G0W0@r2SCAN+U run on FeOCl in Pmmn, on the r2SCAN+U+rVV10 structure finished: calculated minimum direct band gap = 3.43 eV
r2SCAN+rVV10 run on Bi₂MnTe₄ in R3̄m finished: formation energy from the elements = -0.3 eV/atom